DFT results

formula & symmetry & theory & heat of formation [eV atom⁻¹] \\
\hline
Ba2BO3Cl & P-3m1 & GGA-PBEsol & -2.86 \\